Calculations on WMoSe2Te2 (space group P-6m2) (-0.5% biaxial strain in the (0001) plane) with r2SCAN+D3(BJ) yield an out-of-plane strain ε<sub>⊥</sub> for the (0001) orientation of 0.234 %.

Calculations on orthorhombic perovskite BaTiO<sub>3</sub> with DFT-PBEsol yield a lowest optical phonon frequency at Γ (imaginary shown as negative) of -76.78 1/cm, a relative permittivity ε<sub>r</sub> (electronic contribution, averaged over directions) of 6.032 and a n<sub>∞</sub> (orientational average) of 2.456. Experimentally, it has a refractive index of 2.395 (orthorhombic, at 589 nm, least principal value). Experimentally, BaTiO3 (P4mm) has an electronic permittivity of 5.76 (approximate, square of visible refractive index 2.4).

With DFT (r2SCAN), we obtain for HfAu<sub>2</sub> (space group I4/mmm) (at 8 GPa) a DOS near E<sub>F</sub> (about ±0.2 eV) of 0.447 states/eV per atom and an average v<sub>F</sub> of 3.245 10⁵ m/s.

Calculations on Pt<sub>2</sub>Ni<sub>3</sub>Cu<sub>5</sub> (space group C2/m) with PET-OMat-S (machine-learned potential) yield a Hill-averaged shear modulus G<sub>H</sub> of 71.08 GPa, an isotropic Young's modulus in the Voigt–Reuss–Hill (VRH) scheme of 188.9 GPa, a Poisson's ratio (Voigt–Reuss–Hill average) of 0.329, a polycrystalline longitudinal sound velocity of 4.828 km s⁻¹, a transverse sound velocity v<sub>t</sub> of the polycrystalline aggregate of 2.439 km s⁻¹ and a Θ<sub>D</sub> (elastic) of 352.8 K.